Calculated properties

According to HSE06, ordered InP₀.₃₇₅As₀.₆₂₅ (Pm, monoclinic) (Pm ordering, 42% unlike pairs) (remark: doubtful: it includes the strain energy of another functional's geometry) has an energy relative to the Amm2 order with 42% unlike pairs of 0.064 meV/atom.